DFT results

Within r2SCAN meta-GGA, monoclinic Au2SrZn3 (C2/m) is found to have a ΔEf of -0.45 eV atom⁻¹.
Within r2SCAN+rVV10, trigonal I7Ta3Te (P3m1) is found to have a ΔEf of -0.55 eV atom⁻¹.